According to HSE06 (partly with r2SCAN force constants) + T-matrix and Boltzmann transport, hafnium-site magnesium (Mg_Hf) in monoclinic hafnium oxide (charge +1, 1 unpaired electron, no free-carrier scattering, 1e20 defects/cm³, axes a < b < c) (remark: the same calculation in r2SCAN missed its lab check on dopants that give free carriers; the defect's scattering is probably a little low; leaves out scattering by the defect's spin or reorientation; the host's anharmonic force constants fit less well than usual) has a lattice thermal conductivity at 300 K (along a) of 9.52 W/(m K), a lattice thermal conductivity at 300 K (along b) of 9.71 W/(m K) and a lattice thermal conductivity at 300 K (perpendicular to a and b) of 8.27 W/(m K).